DFT results

The (001) surface of ScTiP (P4/nmm) (14.1 Å film) was studied in PBEsol, where its E<sub>vac</sub> − E<sub>F</sub> equals 2.58 eV.
Within r2SCAN+D3(BJ), a MoAl<sub>2</sub>(001) slab (Cmcm) (5.5 Å slab) is found to have an E<sub>vac</sub> − E<sub>F</sub> of 4.34 eV.
The (10-10) surface of Nb6CN2 (P-31m) (13.8 Å film) was studied in vdW-DF3-opt2, where its E<sub>vac</sub> − E<sub>F</sub> equals 3.92 eV.
A (010) film of ScZrZn3 (about 13 Å thick (on the ordered crystal's own axes), with Lu for the outermost Sc) was studied in PBEsol, where its E<sub>vac</sub> − E<sub>F</sub> equals 2.93 eV.
Within HSE06, the (101) surface of Zr4CoGa (P4/mcc) (8.3 Å film) is found to have an E<sub>vac</sub> − E<sub>F</sub> of 3.58 eV.
Within PBEsol, a 2D sheet of Ag<sub>2</sub>TcBr<sub>6</sub> is found to have an E<sub>vac</sub> − E<sub>F</sub> of 5.65 eV.
Within HSE06, an IrRhNi<sub>2</sub>Al<sub>4</sub>(110) slab (P4/mmm) (8.3 Å slab) is found to have an E<sub>vac</sub> − E<sub>F</sub> of 4.88 eV.
Within HSE06, the (100) surface of HfNb2TiO8 (Imm2) (10.1 Å film) (remark: doubtful: a label or description may not fit the structure that was computed) is found to have an E<sub>vac</sub> − E<sub>F</sub> of 3.82 eV.
The (110) surface of NbMoPt4 (Pmmm) (6.8 Å film) was studied in WC, where its E<sub>vac</sub> − E<sub>F</sub> equals 4.85 eV.
a TaRh(100) slab (Pmma) (6.8 Å slab) was studied in PBEsol, where its E<sub>vac</sub> − E<sub>F</sub> equals 4.75 eV.
Within HSE06, a Ru<sub>4</sub>CoAl<sub>5</sub>(101) slab (P4/mmm) (11.6 Å slab) is found to have an E<sub>vac</sub> − E<sub>F</sub> of 3.98 eV.
A 2D sheet of 1T-tantalum carbosulfide (3-layer slab) was studied in HSE06+D3(BJ) (remark: doubtful), where its E<sub>vac</sub> − E<sub>F</sub> equals 5.57 eV.
Within r2SCAN+SOC, the (110) surface of LaZn4 (Cmcm) (21.3 Å film) is found to have an E<sub>vac</sub> − E<sub>F</sub> of 3.55 eV.
a NbCoP(100) slab (Pnma) (12.1 Å slab) was studied in HSE06, where its E<sub>vac</sub> − E<sub>F</sub> equals 4.72 eV.
a ZrTiPdIn(110) slab (P4mm) (8.5 Å slab) was studied in r2SCAN+SOC, where its E<sub>vac</sub> − E<sub>F</sub> equals 4.01 eV.
Within SG4, a VRuGa(100) slab (I4mm) (10.5 Å slab) is found to have an E<sub>vac</sub> − E<sub>F</sub> of 4.11 eV.